First-principles data

DFT (LDA) run on Fe5Al3 (Im-3m), -1% biaxial strain in the (001) plane finished: strain energy = 2.315 meV atom⁻¹, mean in-plane stress σ_∥ (positive = tensile) = -3.477 GPa
DFT-r2SCAN run on HgCd4S3Se2 (Imm2) finished: calculated band gap = 0.89 eV
WC run on Lu2Pt5Si2 (P4/mmm) finished: D(E) averaged from about 0.2 eV below to about 0.2 eV above E_F = 0.332 states/eV per atom
DFT (LDA) run on VO (P-62m) finished: calculated band gap = 0.00 eV
MS0 run on Au6SnBi (Pmm2) finished: D(E) averaged from about 0.2 eV below to about 0.2 eV above E_F = 0.325 states/eV per atom
r2SCAN+rVV10 run on VHf2SeS5 (Cm) finished: atomic volume = 21.5 A^3/atom
DFT-r2SCAN run on Ba4PtLi (C2/m) finished: atomic volume = 52.0 A^3/atom
mBEEF run on CsBe4P3 (P4/mmm) finished: CBM effective mass = 0.28 m_0